First-principles data

metathesis reaction RhCl3 + BH3 → RhHCl2 + BH2Cl in the gas phase
functional: CCSD(T)//ωB97X-D3(BJ)
remark: not checked against measurements; a ground state's spin is unsure; part of the path wasn't followed, so the barrier may be higher; its basis overbinds saddles with such heavy atoms, so the barrier is probably too low
transition-state enthalpy at 298 K (relative to the separated reactants, triplet path): -60.6 kJ/mol

In-substituted polar orthorhombic ZrO2 with In on 12.5% of cation sites and 3.12% of the O sites vacant to compensate it, stress-free, one quasi-random Zr28In4O62 cell, uniform polarization reversal with the polar and spacer layers swapping roles
functional: r²SCAN
remark: the same calculation in r2SCAN+rVV10 missed its lab check; real films switch at far lower fields
intrinsic coercive field for forward switching, from the steepest slope of the energy path: 6.7 MV/cm
homogeneous-switching coercive field from the path's steepest slope, backward: 6.7 MV/cm

reaction 1/2 [RhCl(CO)2]2(g) + 1/2 SiH4(g) → Rh(s) + 1/2 SiCl2(g) + 2 CO(g) + H2(g)
functional: ωB97M(2) with measured sublimation enthalpies
remark: the same calculation in ωB97M-V missed its lab check
298 K reaction enthalpy: 1.07 eV

Si0.5Ge0.5(100)-(2×1) slab with one H adsorbed on each atom of the surface dimers, reaction Si-H* + BuSH → Si-SBu* + H2 (BuSH = butanethiol), 1.22 nm² cell, gas at 10 Pa
functional: transition-state theory on optB88-vdW//r2SCAN+rVV10
remark: r2SCAN+rVV10 missed its lab check on sticking probabilities; one random arrangement of the alloy
lg(r_net / s⁻¹) per site, competing pathways excluded, T = 150 °C: -12.6
lg(r_net / s⁻¹) per site, competing pathways excluded, T = 250 °C: -10.3
lg(r_net / s⁻¹) per site, competing pathways excluded, T = 350 °C: -8.7
lg(r_net / s⁻¹) per site, competing pathways excluded, T = 450 °C: -7.6

the reaction CH3C(C)C(CH2)CH2* → CH2CCH2* + CH3CC* on Al-terminated RuAl(100)
functional: optB88-vdW//rev-vdW-DF2
remark: not checked against measurements
reaction energy for separately adsorbed reactants and products: 0.45 eV

gaseous PH2(NCO)⁺, doublet, cation of: (isocyanato)phosphine
functional: ωB97X-D3(BJ)
zero-point vibrational energy: 0.864 eV
lowest harmonic vibrational frequency: 106 cm⁻¹
highest harmonic frequency ω_max: 2545 cm⁻¹

freestanding (011)-oriented HfO2 thin film 8 cation layers thick, cut from the ferroelectric orthorhombic Pca2_1 phase, polar axis c, at -3% biaxial strain, bare
functional: HSE06 on r2SCAN+rVV10 geometries
remark: this method missed its lab check; it may have no barrier to the lower form; only metastable; the k-mesh can miss a band edge
IP (bulk VBM, P⁺ surface): 7.26 eV
ionization energy (IE) from the bulk VBM at the face with negative polarization charge: 8.93 eV

gaseous SiMe(OH)3, name: trihydroxy(methyl)silane
functional: ωB97X-D3(BJ)
Si–C separation: 1.849 Å
shortest central atom–ligand distance d(Si–O): 1.642 Å
max. central atom-ligand distance d(Si-O): 1.652 Å
smallest C–Si–O valence angle: 106 °
∠(C–Si–O)_max: 113 °
min ∠O-Si-O: 104 °

reaction Ti(CH3)2Cp2* + H* → Ti(CH3)Cp2* + CH4* on Si-terminated C54-TiSi2(111)
functional: r2SCAN+rVV10//rev-vdW-DF2
remark: this method puts whole depositions too far uphill
reaction energy for separately adsorbed reactants and products: -0.94 eV

wurtzite AlN co-doped with Zn (25% of cation sites) and V (12.5% of cation sites), stress-free, one quasi-random Al30Zn12V6N48 cell
functional: r2SCAN+rVV10
effective coordination number of N: 3.8
average first-shell bond length of N: 1.898 Å

initially bare rutile TiO2(110), after replacing 2.6 O per nm² by 2 F each, 1.15 nm² cell
functional: HSE06//r2SCAN+rVV10
remark: sensitive to the slab's thickness
vacuum potential energy step change from the unmodified surface, relative to the deep-slab potential: 0.94 eV

4H-CSi, Sn_C center, on the 2b site with 4 Si neighbours at a mean 1.88 Å, in the growth that favours it most, with chemical potentials relative to the elements of 0 eV for Sn and -0.59 eV for C
functional: r2SCAN with HSE06 band edges
remark: not converged with the cell's size; not checked against measurements
formation energy at the VBM for charge state +2: 6.23 eV
formation energy at the VBM for charge state +1: 6.80 eV
formation energy at the VBM for charge state 0: 7.91 eV
defect formation enthalpy with the Fermi energy at midgap: 7.91 eV

initially bare Au(100), after adsorbing 11.9 Br per nm², 1.34 nm² cell
functional: r2SCAN+rVV10
remark: a rebuilt layer, which a real surface needn't reach
mean Bader charge on the unmodified surface, lifted Au bonded to 2 added Br: -0.04 e
mean q_Bader(Au) after modification, lifted surface Au bonded to 2 added Br atoms: 0.25 e
avg. d(Au–Au) of intact backbonds before modification (lifted surface Au bound to 2 added Br): 2.901 Å
post-modification mean bond distance of intact back bonds to Au for lifted surface Au coordinated by 2 added Br: 2.948 Å

amorphous multicomponent oxide with In, Ga and Zn cations in a mole ratio of 1:3:6, O atom (bonded to 2 Ga and 2 Zn at 1.89 to 2.11 Å), defect-free, quenched sample 1
functional: LAK on r2SCAN geometries
remark: such values missed their lab check; a learned potential made the glass
nuclear quadrupole coupling constant C_Q of ¹⁷O: -2.42 MHz

the aqueous cleavage of the Si-Si bond of Si(OH)3-SiH3 (a cluster model of silicon) by F⁻, no further explicit waters, etchant at 1 mol/L, associative path
functional: ωB97M-V/SMD//B3LYP-D4
remark: this method missed its lab check; with so few waters the separated reactants lie too high, so the etchant seems too reactive
reactant-complex free energy at 25 °C, referenced to the free reactants: -40.9 kJ/mol
Gibbs free energy change at 25 °C from the separated reactants to transition state 1 (Si-F bond-forming step): -23.4 kJ/mol
ΔG of the first intermediate (adduct) vs. separated reactants at 25 °C: -51.0 kJ/mol
ΔG‡ of TS2 (Si–Si scission, 25 °C) measured from the separated reactants: -42.2 kJ/mol
ΔG(separated reactants → Int2) at 25 °C, with the bond cleaved and a new substituent on the central atom: -54.7 kJ/mol
ΔG(separated reactants → H-transfer TS3) at 25 °C: -53.4 kJ/mol

polar orthorhombic O2Zr, F_O center, on the 4a site with 3 Zr + 1 O neighbours at a mean 2.23 Å
functional: DD-RSH-CAM
remark: this method missed its lab check
trap level E_t − E_v (+/0): 5.80 eV
trap depth E_c − E_t (+/0): 0.67 eV